Compound  Space group  Method  Remark  E_f [eV/atom]
AgCuCdSnSe2S2  P1, No. 1  r2SCAN+rVV10  -  -0.46
Al5P2As2Sb  R3m, No. 160  rSCAN  doubtful: it includes the strain energy of another functional's geometry  -0.57
yttrium gold silicide YAuSi  P6_3mc, No. 186  r²SCAN  -  -0.93
zinc gallium aluminum oxide Zn2Ga3AlO8  R-3m, No. 166  SevenNet-l3i5 (machine-learned potential)  -  -1.99